DFT results

SrW₅Ge₃ (P4/mmm) / DFT (r2SCAN) / formation energy 0.14 eV per atom